{"compound": "Ca2Mg6Y", "space_group": "P6/mmm", "system": "(11-20) face, t_film = 13.6 Å", "method": "optPBE-vdW", "work function [eV]": 3.70}
{"compound": "trigonal silver fulminate (AgNCO)", "space_group": "R-3", "system": "Ge substituting for C, 1 in 6", "method": "GAM", "remark": "doubtful: it includes the strain energy of another functional's geometry", "substitution energy [eV]": 0.57}